Calculated properties

WTa2Si2C5 [R3m], on the lattice of WTi2Si2C5 by r2SCAN meta-GGA → average DOS within approximately ±0.2 eV of the Fermi level 0.359 states/eV per atom
BaCu₂Ir [R3̄m, No. 166] by v2-sregTM → average DOS within approximately ±0.2 eV of the Fermi level 0.539 states/eV per atom, mean magnitude of the group velocity on the Fermi surface 4.177 10⁵ m/s
CaBi2O6 [P-31m], -1% biaxial strain in the (10-10) plane by HSE06 hybrid DFT → c-axis length 4.995 Å, density 7.013 g/cm³, mean nearest-neighbour (NN) spacing 2.124 Å, shortest Bi–X distance (X in the first shell) 2.087 Å, longest Bi bond length in the first coordination shell 2.100 Å, lattice strain perpendicular to the (101̄0) planes 0.780 %
MgSe₇TeZn₇ [P3m1, No. 156] by DFT (PBEsol) → harmonic mean of the directional hole effective masses 0.291 m_0
Ag₂BaGeS₃Se [P2₁, No. 4], under biaxial strain of -1% in the (100) plane by HSE12 → theoretical band gap Eg 1.92 eV
IrNi₂PtSc₂ [C2/c, No. 15], shear strain of +1.12% between the [001] and [010] directions by r2SCAN meta-GGA → average DOS within approximately ±0.4 eV of the Fermi level 0.820 states/eV per atom, strain energy Es 0.461 meV/atom, shear stress σs 0.864 GPa
SbScSe₃ [P2₁/m, No. 11], under biaxial strain of +0.8% in the (001) plane by rVV10 → harmonic mean of the directional hole effective masses 0.536 m_0, strain energy Es 0.924 meV/atom, mean biaxial stress (tension positive) 0.673 GPa
AgInVF6 [F-43m] by r2SCAN meta-GGA → density 4.187 g/cm³, mean nearest-neighbour (NN) spacing 2.045 Å, cell parameter a 8.504 Å, avg. NN distance at the In site (12 neighbors) 3.019 Å
Al₂As₈Ga₅In [C2, No. 5], 3 GPa by HSE06 hybrid DFT → theoretical band gap Eg 1.66 eV
NbNi₄ [R3̄m, No. 166] by PET-OMat-S (machine-learned potential) → wavenumber of the lowest-lying optical phonon at the Brillouin zone centre (negative if imaginary) 79.73 cm^-1
HfO₆TaV₂ [R3, No. 146], 20 GPa by r2SCAN meta-GGA → magnetic moment per atom 0.10 μB/atom
WMoP2Sb2 [Cm], -2.4% biaxial strain in the (001) plane by SCAN → average DOS within approximately ±0.2 eV of the Fermi level 0.178 states/eV per atom